## trigonal ordered Hg0.5Mg0.5Se (P3m1)
DFT (PBE) results
mass per unit volume: 5.514 g/cm3
average nearest-neighbor distance ⟨dNN⟩: 2.635 Å
lattice parameter a: 4.348 Å
lattice constant c: 7.040 Å
average of the 4 shortest interatomic distances from the Mg site: 2.616 Å

## trigonal Mg3SSeTe (P3m1)
DFT (PBEsol) results
mass per unit volume: 3.183 g/cm3
average nearest-neighbor distance ⟨dNN⟩: 2.561 Å
lattice parameter a: 4.244 Å
lattice constant c: 20.84 Å
average of the 4 shortest interatomic distances from the Mg site: 2.606 Å

## tetragonal W4BSe (I-4m2)
DFT (PBE) results
mass per unit volume: 14.90 g/cm3
average nearest-neighbor distance ⟨dNN⟩: 2.315 Å
lattice parameter a: 4.774 Å
lattice constant c: 8.070 Å
average of the 6 shortest interatomic distances from the Se site: 2.412 Å

## rhombohedral zirconium vanadium nitride ZrVN2 (R-3m)
r2SCAN meta-GGA results
mass per unit volume: 6.811 g/cm3
average nearest-neighbor distance ⟨dNN⟩: 2.159 Å
lattice parameter a: 3.120 Å
lattice constant c: 14.77 Å
average of the 6 shortest interatomic distances from the V site: 2.136 Å

## Li2IrGa (F-43m)
DFT (PBEsol) results
mass per unit volume: 8.695 g/cm3
average nearest-neighbor distance ⟨dNN⟩: 2.577 Å
lattice parameter a: 5.950 Å
average of the 8 shortest interatomic distances from the Ir site: 2.577 Å

## trigonal GaScBN3 (P3m1)
r2SCAN meta-GGA results
mass per unit volume: 4.393 g/cm3
average nearest-neighbor distance ⟨dNN⟩: 1.783 Å
lattice parameter a: 3.082 Å
lattice constant c: 7.695 Å
average of the 4 shortest interatomic distances from the Sc site: 2.021 Å

## Ir2NiCu (I4/mmm)
DFT (PBE) results
mass per unit volume: 16.09 g/cm3
average nearest-neighbor distance ⟨dNN⟩: 2.626 Å
lattice parameter a: 3.795 Å
lattice constant c: 7.259 Å
average of the 12 shortest interatomic distances from the Ir site: 2.645 Å

## trigonal TiSn4S9Se (P3m1)
PBE+D3(BJ) results
mass per unit volume: 4.482 g/cm3
average nearest-neighbor distance ⟨dNN⟩: 2.556 Å
lattice parameter a: 3.627 Å
lattice constant c: 28.96 Å
average of the 6 shortest interatomic distances from the Ti site: 2.523 Å